alpha-CdSO4 (space group Pmn21), +3% biaxial strain in the (001) plane / PET-OMAD-S (machine-learned potential) (remark: without LO-TO splitting) / ω_max(Γ): 1088 1/cm
TiMoN2 (space group P63/mmc) / r²SCAN (remark: without LO-TO splitting) / ω_max(Γ): 597 1/cm
Mg3Zn2Se5 (space group Immm) / PBE+D3(BJ) (remark: without LO-TO splitting) / ω_max(Γ): 288 1/cm
Mn3RhN (space group Pm-3m), at 6 GPa / PET-OMat-S (machine-learned potential) (remark: without LO-TO splitting) / ω_max(Γ): 569 1/cm
RbKNb2O6 (space group P4/mmm) / SevenNet-l3i5 (machine-learned potential) (remark: without LO-TO splitting) / ω_max(Γ): 774 1/cm
YScAl2O6 (space group P21/c) / PBE (remark: without LO-TO splitting) / ω_max(Γ): 807 1/cm
HgMgSe2 (space group P3m1) / PET-MAD-S 1.6 (machine-learned potential) (remark: without LO-TO splitting) / ω_max(Γ): 272 1/cm
NbMnCoAl (space group F-43m) / MACE-MPA-0 (machine-learned potential) (remark: without LO-TO splitting) / ω_max(Γ): 322 1/cm
AuInAl (space group F-43m) / PBE (remark: without LO-TO splitting) / ω_max(Γ): 180 1/cm
CsCl-type YZn / SevenNet-0 (machine-learned potential) (remark: without LO-TO splitting) / ω_max(Γ): 110 1/cm
CuAlTe2 (copper aluminum ditelluride) (space group I-42d), ε_[110] = -1.2%, uniaxial / PBE (remark: without LO-TO splitting) / ω_max(Γ): 310 1/cm
Mg3ZnSi4As8 (space group P1) / MACE-MPA-0+D3(BJ) (machine-learned potential) (remark: without LO-TO splitting) / ω_max(Γ): 392 1/cm